We ran PBE+D3(BJ) on the (11-20) trigonal CdHgBe2S4 surface in P3m1, No. 156 (slab thickness = 3.7 Å) and found that its conduction band minimum below the vacuum level is 3.26 eV. When the (11-20) rhombohedral SnGeSeTe surface in R3m, No. 160 (slab thickness = 4.2 Å) is calculated with DFT (LDA), the conduction band minimum below the vacuum level is 4.01 eV. We ran DFT (PBE) on the (010) orthorhombic Cd3SSeTe surface in Imm2, No. 44 (slab thickness = 4.4 Å) and found that its conduction band minimum below the vacuum level is 3.78 eV. We ran DFT (r2SCAN) on a (010)-oriented film of HfZrO4 (slab thickness of about 10 Å, indexed in the ordered cell, O atoms nearest the surface replaced with S) and found that its conduction band minimum below the vacuum level is 4.57 eV. We ran DFT (PBEsol) on the (010) surface of ZrSiC2 in Pmc21 (6.2 Å film) and found that its conduction band minimum below the vacuum level is 3.66 eV. When the (010) surface of Cd3S2Se in Imm2 (6.3 Å film) is calculated with TPSS, the conduction band minimum below the vacuum level is 3.95 eV. When the (100) tetragonal Cs2FI surface in P4/mbm, No. 127 (slab thickness = 13.1 Å) is calculated with hybrid DFT (HSE06), the conduction band minimum below the vacuum level is 0.82 eV. When the (10-10) trigonal Mg2SnZn3S3Se3 surface in P31m, No. 157 (slab thickness = 18.1 Å) is calculated with DFT (r2SCAN), the conduction band minimum below the vacuum level is 3.33 eV. We ran DFT (r2SCAN) on the (101) tetragonal SrBaH4 surface in P4/mmm, No. 123 (slab thickness = 14.1 Å) and found that its conduction band minimum below the vacuum level is 2.71 eV. We ran r²SCAN+rVV10 on the (100) orthorhombic Bi2Se3 surface in Pnma, No. 62 (slab thickness = 11.7 Å) and found that its conduction band minimum below the vacuum level is 4.25 eV. When the (110) tetragonal YScN2 surface in P4/mmm, No. 123 (slab thickness = 4.7 Å) is calculated with DFT (PBEsol), the conduction band minimum below the vacuum level is 2.57 eV. We ran HSE06@PBE on the (100) tetragonal InGa2P3 surface in I-4m2, No. 119 (slab thickness = 3.9 Å) and found that its conduction band minimum below the vacuum level is 3.39 eV. We ran HSE06@PBE on an isolated sheet of BiSbSe3 and found that its conduction band minimum below the vacuum level is 4.77 eV. When the (10-11) ilmenite-type CdTiO3 surface (slab thickness = 17.4 Å) is calculated with DFT (r2SCAN), the conduction band minimum below the vacuum level is 3.22 eV. We ran DFT (r2SCAN) on the (100) tetragonal In2AlAs3 surface in I-4m2, No. 119 (slab thickness = 10.5 Å) and found that its conduction band minimum below the vacuum level is 4.11 eV. When the (010) orthorhombic LiC surface in Immm, No. 71 (slab thickness = 7.2 Å) is calculated with PBEsol+D3, the conduction band minimum below the vacuum level is 3.51 eV. We ran HSE06@PBE on the (11-20) surface of Cd2SeTe in P3m1 (6.7 Å film) and found that its conduction band minimum below the vacuum level is 3.62 eV. We ran DFT (PBEsol) on the (10-10) rhombohedral MgZnO2 surface in R-3m, No. 166 (slab thickness = 5.2 Å) and found that its conduction band minimum below the vacuum level is 3.39 eV. We ran DFT (PBEsol) on a (110)-oriented film of CdS (approx. thickness 10 Å, Se instead of the outermost S) and found that its conduction band minimum below the vacuum level is 4.33 eV. When the (100) orthorhombic In2GaSb3 surface in Imm2, No. 44 (slab thickness = 6.8 Å) is calculated with AM05, the conduction band minimum below the vacuum level is 4.19 eV. We ran DFT (PBE) on a sheet of 3R-WS2 in R3m (2 layers) (remark: doubtful) and found that its conduction band minimum below the vacuum level is 3.66 eV. When the (110) cubic Rb2KScH6 surface in Fm-3m, No. 225 (slab thickness = 13.0 Å) is calculated with HSE03, the conduction band minimum below the vacuum level is 1.51 eV. When the (010) monoclinic SnGeSiN4 surface in P21/m, No. 11 (slab thickness = 4.7 Å) is calculated with DFT (LDA), the conduction band minimum below the vacuum level is 5.93 eV. When the (11-20) rhombohedral BaCaF4 surface in R-3m, No. 166 (slab thickness = 10.3 Å) is calculated with PBE0@PBE, the conduction band minimum below the vacuum level is 0.43 eV.